Calculated properties

compound	theory	remark	log10 of the compensating charge per cm³
MoS2 containing 10^17 P atoms/cm³, grown at 700 °C and anion richness 0 (0 = anion-poor, 1 = anion-rich)	VASP (PBEsol)	an upper limit	12
WS2 containing 10^20.55 Nb atoms/cm³, grown at 1100 °C and anion richness 0.8 (0 = anion-poor, 1 = anion-rich)	our DFT code (r²SCAN)	an upper limit	12
Si:B ([B] = 10^18.7 cm⁻³) grown at 450 °C	VASP (PBEsol)	an upper limit	12
SnS–SnSe alloy (10% SnSe) with lithium and germanium doping levels of 10^18.55 and 10^20.7 cm⁻³, respectively, grown at 400 °C (anion share 1, hydrogen pressure 10^−1.5 bar) and post-annealed at 400 °C	our DFT code (r²SCAN)	hydrogen from H2 or its compound with the anion, whichever gives it the lower chemical potential; an upper limit	12
GaSb–AlSb alloy (40% AlSb) doped with Be to 10^18.2 cm⁻³, grown at 400 °C, anion share 0.6 and a hydrogen partial pressure of 10^−3 bar, with a post-growth anneal at 350 °C	HSE (33% exact exchange) defect energies in mass action	an upper limit	12
Na/Pb co-doped SnS (Na: 10^18.52 cm⁻³, Pb: 10^18.4 cm⁻³, growth temperature: 300 °C, anion share: 1)	our DFT code (r²SCAN)	an upper limit	12
CuGaO2 grown at 900 °C (anion share 0.7, Cu share 1) with Li at a doping level of 10^18.5 cm⁻³	VASP (PBEsol with hybrid band edges)	-	18.54
zinc-doped GaAs with a dopant concentration of 10^19 cm⁻³, annealed at 450 °C after growth at 600 °C, an anion share of 0.5 and a hydrogen partial pressure of 10^−1 bar	our DFT code (r²SCAN)	an upper limit	12
hexagonal 4H-SiC with Al at a doping level of 10^17 cm⁻³ (growth conditions: 1600 °C, anion share 0.7)	our DFT code (r²SCAN)	an upper limit	12
ZnTe–MgTe alloy (5% MgTe) doped with P to 10^18 cm⁻³, grown at 500 °C, anion share 0 and a hydrogen partial pressure of 10^−1 bar, with a post-growth anneal at 450 °C	VASP (PBEsol)	an upper limit	12
Ge:Ga ([Ga] = 10^20.07 cm⁻³) grown at 700 °C	our DFT code (r²SCAN)	an upper limit	12
BAs containing 10^19.25 Be atoms/cm³, grown at 850 °C and anion richness 1 (0 = anion-poor, 1 = anion-rich)	HSE06 (33% exact exchange in cubic BN) defect energies in mass action	an upper limit	12